First-principles data

wurtzite GaN, Si replacing Ga (Si(Ga)), charge +1, C3v symmetry, local vibrational mode: the 4th highest of 5, 2-fold degenerate, in a phonon gap / r²SCAN (remark: its lab check passed, but had no case like this) / change in harmonic wavenumber when the defect's silicon-28 atom is replaced by silicon-30 -5.7 1/cm
HfO4Zr [Pc], complex formed by Sr replacing Hf and an interstitial H atom (Sr(Hf)–H(i)), polar orthorhombic phase, Hf and Zr in alternate (001) planes, charge -3, C1 symmetry, local vibrational mode: the 3rd highest of 3 / r²SCAN / Δω_harm (H→D at the defect) -292.0 1/cm / harmonic isotopic frequency ratio ω_H/ωD (D substituted for the H atom of the defect) 1.350
diamond cubic Si [Fd-3m], complex formed by an interstitial C atom and an interstitial F atom (C(i)–F(i)), charge 0, Cs symmetry, local vibrational mode: the 2nd highest of 3 / r²SCAN / harmonic vibrational frequency shift on substituting ¹³C for the defect's ¹²C -25.6 1/cm
4H-SiC [P63mc], Mg on Si's site next to interstitial H, 4H polytype, charge 0, C1 but nearly Cs symmetry, local vibrational mode: the 2nd highest of 3, a bend or wag of H across its bond to C / r²SCAN (remark: a nearby empty level may soften the modes too much) / Δν_harm (¹²C→¹³C, one C at 1.08 Å from defect H) -6.4 1/cm
cubic InP [F-43m], complex formed by Si replacing In and a missing In atom (Si(In)–v(In)), charge -2, Cs symmetry, local vibrational mode: the 6th highest of 6 found about its light atoms, in a phonon gap / r²SCAN (remark: its lab check passed, but had no case like this; further local modes may be missing) / change in harmonic wavenumber when the defect's silicon-28 atom is replaced by silicon-30 -1.9 1/cm
bixbyite In2O3, complex formed by an interstitial H atom and an O interstitial (H(i)–O(i)), charge -1, C3 symmetry, local vibrational mode: the highest of 5, mainly a stretch of O-H / r²SCAN / Δω_harm (H→D at the defect) -1006.7 1/cm / harmonic isotopic frequency ratio ω_H/ωD (D substituted for the H atom of the defect) 1.375 / harmonic wavenumber shift Δν on substituting ¹⁸O for ¹⁶O at the defect's oxygen site -11.8 1/cm
m-O2Zr, interstitial H atom (H(i)), charge +1, C1 symmetry, local vibrational mode: the 2nd highest of 2, a bend or wag of H across its bond to O / r²SCAN / harmonic isotopic shift on replacing ¹⁶O with ¹⁸O at a site 0.98 Å from the defect's H -3.1 1/cm
2H-MoS2 [P63/mmc], N on S's site next to Nb on Mo's site, 2H polytype, at the measured lattice, charge 0, Cs symmetry, local vibrational mode: the 4th highest of 4, mostly of atoms other than the defect's N, in a phonon gap / r²SCAN (remark: its lab check passed, but had no case like this) / harmonic ¹⁴N → ¹⁵N isotope shift for the defect N atom -0.2 1/cm
B4 OZn, complex formed by Ag replacing Zn and an interstitial H atom (Ag(Zn)–H(i)), charge 0, Cs symmetry, local vibrational mode: the 2nd highest of 4, a bend or wag of H across its bond to O / r²SCAN / harmonic isotopic shift on replacing ¹⁶O with ¹⁸O at a site 0.98 Å from the defect's H -2.4 1/cm
HfO2 [Pca21], complex formed by C replacing O and Ti replacing Hf (C(O)–Ti(Hf)), charge -2, at a 4-fold site of O, C1 symmetry, local vibrational mode: the only one, mainly a stretch of Ti-C / r²SCAN (remark: its lab check passed, but had no case like this) / harmonic vibrational frequency shift on substituting ¹³C for the defect's ¹²C -28.1 1/cm / isotope shift of the harmonic wavenumber (⁴⁶Ti in place of ⁴⁸Ti at a Ti 1.86 Å from the defect's C) 1.3 cm-1
argutite (GeO2), complex formed by Ga replacing Ge and an interstitial H atom (Ga(Ge)–H(i)), charge 0, C1 symmetry, local vibrational mode: the 2nd highest of 3, a bend or wag of H across its bond to O / r²SCAN / Δω_harm (H→D at the defect) -345.9 1/cm / harmonic isotopic frequency ratio ω_H/ωD (D substituted for the H atom of the defect) 1.373 / harmonic isotopic shift on replacing ¹⁶O with ¹⁸O at a site 0.98 Å from the defect's H -1.9 1/cm
diamond-cubic Ge [Fd-3m], complex formed by a substitutional Si dopant and an interstitial H atom (Si(Ge)–H(i)), at the measured lattice, charge +1, C3v symmetry, local vibrational mode: the 4th highest of 4 / r²SCAN / Δω_harm (H→D at the defect) -0.1 1/cm / harmonic isotopic frequency ratio ω_H/ωD (D substituted for the H atom of the defect) 1.000 / change in harmonic wavenumber when the defect's silicon-28 atom is replaced by silicon-30 -8.4 1/cm
2H-Se2W, complex formed by a missing W atom and an interstitial H atom (v(W)–H(i)), 2H polytype, at the measured lattice, charge -1, C2v symmetry, local vibrational mode: the 3rd highest of 3, a bend or wag of H across its bonds to W and W / r²SCAN (remark: the ground state's spin is unsure; may depend on the cell's size and k-points) / Δω_harm (H→D at the defect) -231.8 1/cm / harmonic isotopic frequency ratio ω_H/ωD (D substituted for the H atom of the defect) 1.409
α-Al2O3 [R-3c], complex formed by an interstitial H atom and an O interstitial (H(i)–O(i)), charge -1, C1 symmetry, local vibrational mode: the 5th highest of 5 / r²SCAN (remark: its lab check passed, but had no case like this; may lie within the host's longitudinal optical band) / harmonic wavenumber shift Δν on substituting ¹⁸O for ¹⁶O at the defect's oxygen site -7.0 1/cm
beta-Ga2O3 [C2/m], Ti on Ga's site next to interstitial O, charge +1, at a 6-fold site of Ga and a 3-fold site of O, C1 symmetry, local vibrational mode: the only one, mainly a stretch of O-O / r²SCAN (remark: its lab check passed, but had no case like this) / harmonic wavenumber shift Δν on substituting ¹⁸O for ¹⁶O at the defect's oxygen site -17.9 1/cm / isotopic shift in harmonic frequency on substituting ¹⁸O for ¹⁶O at a site 1.49 Å from the defect's O -25.5 1/cm
Si2N2O [Cmc21], B on Si's site next to a vacancy of N, charge 0, C1 symmetry, local vibrational mode: the highest of 2, mainly a stretch of O-B / r²SCAN (remark: its lab check passed, but had no case like this; may lie within the host's longitudinal optical band) / ¹¹B→¹⁰B isotope shift of the harmonic frequency for the defect's B atom 32.2 1/cm / harmonic isotopic shift on replacing ¹⁶O with ¹⁸O at a site 1.38 Å from the defect's B -14.7 1/cm